## Mo2Al (space group P-3m1)
MACE-MPA-0 (machine-learned potential) results
highest Gamma-point phonon wavenumber of the calculated cell: 285.6 cm^-1